Computed values

Crystal & Space group & System & Method & Remark & Lowest optical phonon at the zone centre (negative if imaginary) [cm⁻¹] \\
\hline
Hf$_3$CN & R3m & - & PET-OMAD-S (machine-learned potential) & - & 86.70 \\
Zn2SSe & R-3m & - & DFT (PBEsol) & - & -54.48 \\
rutile-type BeF$_2$ & P4$_2$/mnm & - & DFT (PBEsol) & doubtful & -66.31 \\
ordered PbHf$_{0.5}$Ti$_{0.5}$O$_3$ & P4mm & - & MACE-MPA-0 (machine-learned potential) & - & 18.28 \\
pyrite-type MgTe$_2$ & - & -1.5% biaxial strain in the (111) plane & DFT (PBEsol) & - & 53.02 \\
Be$_5$ZnO$_6$ & Cm & - & MACE-MPA-0 (machine-learned potential) & - & 133.8 \\
Au$_3$Cu$_3$Sn$_2$ & Amm2 & - & PET-OMat-S (machine-learned potential) & - & 20.36 \\
Cd$_3$S$_2$Te & P-3m1 & - & DFT-LDA & - & 59.34 \\
LaLuO$_3$ & P3m1 & +1.6% biaxial strain in the (0001) plane, other dimensions held & DFT (PBEsol) & - & 95.58 \\
beta-NaFeO2-type MgSiN$_2$ & - & +2.4% uniaxial strain along [010] & r2SCAN meta-GGA & - & 224.5 \\
TiWMoAl & F-43m & - & EAM (force field) & - & 155.4 \\
NiBr$_2$ & - & 2D sheet & DFT (PBE) & - & 98.40 \\
B2 TiRu & Pm-3m & +2.4% uniaxial strain along [110], other dimensions held & r2SCAN meta-GGA & - & 211.5 \\
ordered HgSe$_{0.8}$Te$_{0.2}$ & I-4m2 & -1% uniaxial strain along [001] & Stillinger-Weber (force field) & - & 33.17 \\
InGaSb2 & P3m1 & +1% biaxial strain in the (0001) plane & SevenNet-0 (machine-learned potential) & - & 41.78 \\
YAgOS & P3m1 & - & DFT (PBEsol) & - & -80.55 \\
LiTiC$_2$O$_6$ & R32 & - & PET-OMat-S (machine-learned potential) & - & 87.59 \\
Na$_6$SiTe & P-6m2 & - & PET-OMat-S (machine-learned potential) & - & 30.54 \\
Ag$_2$S & Cmcm & -1.5% biaxial strain in the (001) plane, other dimensions held & DFT (PBEsol) & - & 34.72 \\
ordered Zn$_{0.5}$Hg$_{0.5}$I$_2$ & P-4m2 & -1.2% biaxial strain in the (001) plane & PBE+D3(BJ) & - & 12.71 \\
NbSiC$_2$ & P3m1 & - & DFT (PBEsol) & - & 143.0 \\
ordered InGa$_{0.5}$Al$_{0.5}$O$_3$ & P-6m2 & - & DFT (PBEsol) & - & 86.85 \\
PdPt$_3$ & Pmmm & - & EAM (force field) & - & 74.41 \\
Sc$_3$TiN$_4$ & Pm-3m & - & r2SCAN meta-GGA & - & 224.6 \\